compound, space group, system, functional, remark, result
the reaction CH3NH2* → CH2NH2* + H* on Al/Cu-terminated η2-CuAl(001) (axes b < c < a), -, -, optB88-vdW//rev-vdW-DF2, the same calculation in rev-vdW-DF2 missed its lab check, activation energy (Ea) relative to the adsorbed reactant state 1.53 eV; apparent activation energy relative to the gas-phase reactant 0.15 eV
4H-SiC, P63mc, "S on C's site next to a vacancy of Si, on the hexagonal site of C and the quasi-cubic site of Si, net spin 2 μB at charge 0 and 1 μB at charge -1", r2SCAN, the spin is unsure; this method missed its lab check, (−1/0) acceptor level above the valence band 1.49 eV; (−1/0) acceptor level below the conduction band 1.12 eV